Simulation summary

LaSc3N2O3 (Cm) by GGA-PBEsol → energy of mixing from La4N2O3 and Sc4N2O3 in the C2/m structure 73.29 meV/atom